compound	system	method	remark	result
atomic H adsorbed on β-Si3N4(0001) with 6.0 F and 6.0 NH per nm²	coverage 0.67 per nm²	r2SCAN+rVV10	-	net atoms-in-molecules (Bader) charge on the adsorbate 0.02 e; vacuum energy level shift on adsorption 0.00 eV; magnitude of the net Hirshfeld spin moment on the adsorbate 0.84 μ_B
RuCp(CO) adsorbed on Ru(10-15)	-	rev-vdW-DF2	-	net QTAIM charge on the adsorbate -0.46 e; Δφ on adsorption at 1.35 nm² per adsorbate -0.27 eV; highest harmonic wavenumber of the adsorbate 3115 1/cm
CH3C(O)2CC(CH2)O* on Mo(111)	-	rev-vdW-DF2	-	net QTAIM charge on the adsorbate -2.63 e; Δφ on adsorption at 1.2 nm² per adsorbate 0.00 eV; highest harmonic wavenumber of the adsorbate 3054 1/cm
adsorbed Ti(C2H4)I3 on Al-terminated Al3Ti(110)	-	rev-vdW-DF2	some starts fell apart, so it may be short-lived	net QTAIM charge on the adsorbate -2.05 e; Δφ on adsorption at 1.4 nm² per adsorbate 0.12 eV; highest harmonic wavenumber of the adsorbate 2987 1/cm
SiH2OC(CH3)(CHC(CH3)(O)) adsorbed on the Rh (211) facet	-	rev-vdW-DF2	some starts fell apart, so it may be short-lived	net QTAIM charge on the adsorbate 0.07 e; Δφ on adsorption at 1.07 nm² per adsorbate -0.37 eV; highest harmonic wavenumber of the adsorbate 3039 1/cm
Mo(CO)3 adsorbed on Mo/Si-terminated tetragonal MoSi2(110)	-	rev-vdW-DF2	-	net QTAIM charge on the adsorbate -0.82 e; Δφ on adsorption at 1.25 nm² per adsorbate 0.70 eV; highest harmonic wavenumber of the adsorbate 1938 1/cm
CHCF2 adsorbed on Ir(111)	-	rev-vdW-DF2	-	net QTAIM charge on the adsorbate -0.41 e; Δφ on adsorption at 1.03 nm² per adsorbate 0.18 eV; highest harmonic wavenumber of the adsorbate 2962 1/cm
octafluorocyclobutane adsorbed on fluorinated α-Al2O3(0001), with 15.3 bridging F per nm²	coverage 0.73 per nm², intact	r2SCAN+rVV10	-	net atoms-in-molecules (Bader) charge on the adsorbate 0.00 e; vacuum energy level shift on adsorption 0.00 eV
hexamethyldisiloxane adsorbed on bare Cu(111)	coverage 0.67 per nm², intact	r2SCAN+rVV10	-	net atoms-in-molecules (Bader) charge on the adsorbate -0.05 e; adsorbate-induced work function change -0.33 eV
AlMe3 adsorbed on Ge(111) with one H on each top Ge atom	coverage 0.80 per nm², intact	r2SCAN+rVV10	-	net atoms-in-molecules (Bader) charge on the adsorbate 0.00 e; vacuum energy level shift on adsorption 0.31 eV
Hf(OEt)4 adsorbed on TiN(111), with a full layer of O in the places of the next N, and H on one O in three	coverage 0.62 per nm², intact	r2SCAN+rVV10	an idealized termination; at best metastable, as a reacted form is lower in r2SCAN+rVV10	net atoms-in-molecules (Bader) charge on the adsorbate 0.12 e; adsorbate-induced work function change -0.39 eV
NH2 on clean Cu2O(111)	coverage 0.81 per nm², intact	r2SCAN+rVV10	distant slab atoms move, so it may depend on the cell's size; the surface is metastable, as it has a lower form	net atoms-in-molecules (Bader) charge on the adsorbate -0.39 e; vacuum energy level shift on adsorption -0.28 eV; magnitude of the net Hirshfeld spin moment on the adsorbate 0.16 μ_B